Calculated properties

Within LAK on r2SCAN geometries, an H atom (of a hydroxyl; nearest O at 0.978 and 1.75 Å; its O has Ga at 1.91 Å (which has 6 O), Ga at 2.13 Å (4 O), Ga at 2.18 Å (5 O)) at interstitial H (charge -1; as a hydroxyl; nearest metals Ga at 2.2 Å, Ga at 2.3 Å, Ga at 2.3 Å, Ga at 2.6 Å and Ga at 2.7 Å) in a-In-Ga-O (cation ratio In:Ga = 1:5) (remark: such values missed their lab check, which had only other elements; a learned potential made the glass; metals trap two of the electrons, and in HSE06 such forms are almost never as stable as charge +1; includes a lasting rearrangement of the glass) is found to have a ²H QCC (C_Q) of 0.241 MHz and an asymmetry parameter of the nuclear quadrupole interaction of 0.07.
O_i point defect near the interface of a-Al2O3 on a-In3GaZn2O8 (3.6 Å into the amorphous Al2O3 from interface 1, bonded to 1 Al + 1 In + 1 O at charge +1, bonded to 3 Al at charge -2) was studied in hybrid DFT (HSE06) (remark: one site in one model), where its total spin magnetisation in charge state 0 equals 0.00 Bohr magnetons, its O–O bond length, the shortest bond of the O atom, in charge state 0 equals 1.444 Å and its IAO partial charge on O (charge state 0) equals -0.44 e.
a single Si adatom on clean NiAl(110) was studied in rev-vdW-DF2 (remark: not checked against measurements), where its adsorption energy relative to the free atom (negative = bound) equals -4.335 eV.
Within ωB97M-V/C-PCM//B3LYP-D4, the aqueous reaction H2O2 + Si(OH)3(SiH(SiH3)2) → H2O + Si(OH)3(OSiH(SiH3)2) (undissociated molecules at 1 mol/L in pure water, no explicit solvent) (remark: checked against only a few measurements) is found to have a Gibbs free energy change for the reaction at 25 °C of -521.4 kJ mol⁻¹.
Within r2SCAN-D4//ωB97X-D3(BJ), the reactant complex of the gas-phase abstraction Ni(acac)2 + NH2 → Ni(CH3C(O)CHC(CH2)O)(acac) + NH3 (quartet; acac: acetylacetonate) (remark: not checked against measurements; a ground state's spin is unsure) is found to have a 298 K enthalpy referenced to the isolated reactants of -98.7 kJ mol⁻¹.
Within harmonic transition-state theory on rev-vdW-DF2, the reaction Ru(C2H5)Cp(CO)2* → Ru(C2H5)(CO)2* + (Cp)* on Ru(0001) precovered with 1.3 (Cp) per nm² (supercell area of 1.59 nm²) (remark: this method missed its lab check on clean surfaces' barriers; no saddle, and the path may rise further; may be too fast, as any rise to the separated fragments isn't counted) is found to have a log10(k_f/s⁻¹) at 200 °C of 12.1, a log10(k_f/s⁻¹) at 300 °C of 12.2, a log10(k_f/s⁻¹) at 400 °C of 12.3 and a common logarithm of the reaction probability per surface collision from the gas phase at 300 °C, layer blocking not included of 0.0.
Within DFT (r2SCAN), Cl-doped cubic SrTiO3 (Pm-3m) with 1.23% of the O sites substituted (6.2×10²⁰ cm⁻³) (periodic dopants in the neutral charge state, lattice vectors of the r2SCAN-relaxed undoped host, spin-orbit effects omitted) (remark: the same calculation in HSE06 missed its lab check; forms that distort the whole host were lower) is found to have an optical effective mass m*_opt from rigidly filling the undoped host's conduction band with as many electrons of 0.714 m₀ and an unscreened intraband plasma energy ħω_p of the dopant-free host with the Fermi level rigidly shifted to the same electron density of 1.10 eV.
An O atom (bonded to 1 In and 3 Zn; 3.21 Å from the defect) at an O vacancy holding one H (charge +1; as H on metal; the missing O was bonded to 2 In and 2 Zn; nearest metals Zn at 1.9 Å, In at 2.1 Å, In at 2.2 Å, Zn at 2.3 Å and Zn at 3.0 Å) in amorphous In-Zn oxide (In:Zn = 1:1) was studied in DFT (r2SCAN) (remark: such values missed their lab check; a learned potential made the glass), where its C_Q (e²qQ/h) of ¹⁷O equals 2.86 MHz and its asymmetry parameter of the nuclear quadrupole interaction equals 0.40.
Ga migration by the interstitial mechanism in Ta4N5 [I4/m] was studied in RPBE on r2SCAN geometries (remark: not checked against measurements; a lower path may be missing), where its E_m along [001] equals 3.71 eV, its upper-bound activation energy for migration in three dimensions equals 4.43 eV and its transition-state solution energy of Ga, highest saddle, vs. elemental bulk Ga equals 7.10 eV.
An H atom (of a hydroxyl; nearest O at 0.989 and 1.89 Å; its O has Zn at 2.11 Å (which has 5 O), Zn at 2.13 Å (4 O), In at 2.32 Å (5 O)) at interstitial H (charge +1; as a hydroxyl; nearest metals Zn at 2.4 Å, Zn at 2.5 Å, Zn at 2.6 Å, In at 2.7 Å and Zn at 3.0 Å) in a-In-Zn-O (cation ratio In:Zn = 1:2) was studied in LAK on r2SCAN geometries (remark: such values missed their lab check, which had only other elements; a learned potential made the glass), where its ²H QCC (C_Q) equals 0.226 MHz and its asymmetry parameter of the nuclear quadrupole interaction equals 0.07.
Within DLPNO-CCSD(T)/CBS//B3LYP-D4 plus ωB97M-V/SMD solvation, the aqueous cleavage of the Hf-N bond of HfF3-NH2 (a cluster model of the oxidised surface of a nitride of Hf) by HCl (3 further explicit waters, etchant at 1 mol/L, its parts already together, a path on which the metal first binds the new group) (remark: this method missed its lab check; the change with temperature is unreliable; the metal has fewer neighbors than in many solids, so may react far more easily than its film; the metal may hold too few waters; ωB97M-V's barriers on metals are below measured ones) is found to have a log10 of the Eyring rate constant per bond (s⁻¹) at 80 °C and 1 M preassociated etchant of 6.1.
a regular O atom (as a self-trapping site) near the interface of amorphous HfO2 on amorphous SiO2 (0.6 Å into the amorphous HfO2 from interface 2, at a site bonded to 1 Hf + 1 Si, Fermi level at the VBM of amorphous HfO2) was studied in HISS (remark: one site in one model; not checked against measurements), where its formation energy from the neutral site as built, charge +1 equals -0.66 eV and its formation energy from the neutral site as built, charge 0 equals 0.00 eV.
An O atom (bonded to 1 In, 1 Ga and 1 Zn; 2.47 Å from the defect) at interstitial H (charge -1; as H on metal; nearest metals Zn at 1.6 Å, In at 2.2 Å, Zn at 2.6 Å, Ga at 2.7 Å and Ga at 3.1 Å) in amorphous 1:3:6 indium-gallium-zinc oxide was studied in LAK on r2SCAN geometries (remark: such values missed their lab check; a learned potential made the glass; usually not the lowest form at this charge; includes a lasting rearrangement of the glass), where its C_Q (e²qQ/h) of ¹⁷O equals 3.66 MHz.
Within a mean-field microkinetic model on rev-vdW-DF2 (worse than guessing on published processes), thermal ALD of ZrAl3 on Al-terminated D023-ZrAl3(110) from Zr(N(CH3)2)4, then Al(C2H5)3 (doses: 10 Pa for 2 s then 100 Pa for 10 s, with 5 s purges) (remark: this model missed its lab check; growth from the precursor alone may be false; the model has no sink for the precursor's carbon, so any that stays limits growth; saturation is unsure, as dense layers rebuild the surface; no growth of ZrAl3, with solid C favoured; that may be false, as this functional puts deposition too far uphill) is found to have a net Al atom uptake per ALD cycle at 200 °C of 0.011 atoms/nm² and a net Zr atom uptake per ALD cycle at 200 °C of 0.00 atoms/nm².
Within r2SCAN with semicore states, an O atom (bonded to 1 Ga and 3 Zn at 1.85 to 2.29 Å) in a-Ga-Zn-O (cation ratio Ga:Zn = 1:5) (defect-free, melt-quenched sample 6) (remark: such values missed their lab check; a learned potential made the glass) is found to have a C_Q (e²qQ/h) of ¹⁷O of 3.30 MHz.
The reaction O-H* + In(NMe2)3 → O-In(NMe2)2* + HNMe2 (first ligand exchange) on OH-functionalized amorphous InGaZnO4 (6.9 groups/nm²) (cell area 1.16 nm²) was studied in r2SCAN+rVV10 (remark: one patch of a glass that a learned potential made), where its TS bond length of the new H-N bond equals 1.39 Å, its TS bond length of the new In-O bond equals 3.59 Å, its saddle-point distance R(O···H) of the bond broken in the reaction equals 1.13 Å and its saddle-point distance R(In···N) of the bond broken in the reaction equals 2.12 Å.
Within r2SCAN+rVV10, bare 4H-SiC(11-20) (1.07 nm² supercell) is found to have a valence band edge of the top half of the slab, referenced to the vacuum level of -5.64 eV and a LUMO level of the upper half of the slab relative to vacuum of -4.63 eV.
A Hf_{In}-Zn_{In} pair in cubic In2O3 (charge +1, spin 1/2, on the In site with 6 O at a mean 2.19 Å and the In site with 6 O at a mean 2.19 Å, about C1 symmetry, nucleus: Hf with 6 O at 2.04 to 2.20 Å, part of the defect, 5.07 Å from the atom with the most spin) was studied in hybrid DFT (HSE06) (remark: a lower, rearranged state exists; the isotropic part lacks core polarization), where its ¹⁷⁷Hf A-tensor eigenvalue of smallest magnitude equals -0.24 MHz, its hafnium-177 hyperfine interaction tensor eigenvalue with the middle absolute value equals -0.36 MHz and its largest-magnitude principal value of the ¹⁷⁷Hf hyperfine tensor equals -0.43 MHz.
The point defect Zr_{i} in monoclinic ZrO2 [P21/c] (spin state with total moment 0 μB for defect charge 0 and 1 μB for defect charge -1, metastable form of the defect at charge 0) was studied in HISS (remark: a lower electronic state was found; one vibration describes it poorly; from an extrapolated curve; such values missed their lab check), where its Huang–Rhys factor in charge state -1, starting from the geometry of charge state 0 equals 29.
Within hybrid DFT (HSE06), the Si_3≡Si• defect near the interface of SiO2 on Si-strained Si0.75Ge0.25(001) (0.8 Å into the Si0.75Ge0.25 from interface 2, total charge +1, reaction: Si-F → bare Si + F in a nearby bond) (remark: one path at one site in one model; the products have a lower arrangement; not checked against measurements) is found to have a final-state energy relative to the neutral passivated site and a hole at the Si0.75Ge0.25 valence-band maximum of 1.86 eV.
Within PBEsol at r2SCAN's lattice, a Hf_{Al}-H_{i} pair in theta-Al2O3 [C2/m] (charge state -1, Cs symmetry) is found to have an average H–Al bond length (2 bonds of the defect H, 100-site supercell, single k-point) of 1.775 Å.
the F⁻-mediated scission of Si-N in SiF2-NH of ring SiF2NH(SiH2NH) (cluster model for silicon nitride) in water (microsolvated by 3 extra waters, 1 mol/L etchant, associative route) was studied in r2SCAN-D4/SMD//B3LYP-D4 (remark: this method missed its lab check; the change with temperature is unreliable; ωB97M-V's Si-N barriers are far below those from measured etch rates), where its decadic logarithm of the Eyring–Polanyi rate per bond in s⁻¹ at 80 °C with etchant at 1 mol dm⁻³ equals 7.4.
the reaction SiHCl3* → SiHCl2* + Cl* on Si-terminated C54-TiSi2(111) precovered with 13.2 F per nm² (1.36 nm² cell) was studied in harmonic transition-state theory on RPBE//rev-vdW-DF2 (remark: the surface itself rearranges; counts from the reactant's rearranged layer; the search may have missed a lower arrangement of the layer; may include a further rebuilding of the surface; the layer is metastable; may be too fast, as any rise to the separated fragments isn't counted; further bonds break past the saddle), where its common logarithm of the reaction probability per surface collision from the gas phase at 300 °C, layer blocking not included equals -33.8.
Within rev-vdW-DF2, the band of the N-H stretch of NH bonded to N and Ru (one mode per cell) at the reacting site after the step O-Ru(EtCp)* + N2H4 → O-Ru(NHNH2)* + EtCpH (earlier: Ru(EtCp)(dmpd) binds at O-H and loses dmpd as Hdmpd; dmpd = 2,4-dimethylpentadienyl) on α-cristobalite SiO2(101) with 4.9 single silanols per nm² (1.6 nm² cell) (remark: the product may have lower forms) is found to have an average interatomic distance in the bonds that stretch of 1.032 Å.